DFT results

The Ge-O pair (Ge on Si's site and O off-centre on a vacant Ni site) in NiSi [Pnma] (MnP type structure, 96-site supercell, 4.56 Å apart, on lattice sites 3.48 Å apart, sharing no host neighbours, O beside 3 Si) was studied in DFT (r2SCAN), where its nearest O–Si separation equals 1.74 Å and its offset Δr(O) from the lattice site equals 1.14 Å.
An interstitial oxygen atom in cobalt disilicide [Fm-3m] (ground-state interstitial configuration, 2 Si nearest neighbours of O, Co host atoms displaced from ideal positions) was studied in DFT (r2SCAN), where its nearest O–Si separation equals 1.73 Å and its off-centre distance of oxygen from the closest ideal cobalt site (vacated) equals 0.97 Å.